With HSE06, we obtain for neutral In_Al in tetragonal ordered In0.25Ga0.5Al0.25Sb (space group P-4m2, tetragonal) (32-atom supercell) a computed widest band gap in the vicinity of the Fermi level of 0.741 eV and a computed energy gap between occupied and unoccupied states of 0.741 eV. With HSE06, we obtain for Al_Ge in cubic CaYAuGe (space group F-43m, cubic) (1-in-8 replacement) an energy of substitution of 0.57 eV.